Calculated properties

Ga2BaSe2S2 (Cccm), electron transport by r²SCAN + SOC -> Seebeck coefficient at 300 K and a carrier concentration of 1e+18 cm⁻³ -383 μV/K, Seebeck coefficient at 300 K and a carrier concentration of 1e+19 cm⁻³ -195 μV/K, Seebeck coefficient at 300 K and a carrier concentration of 1e+20 cm⁻³ -61 μV/K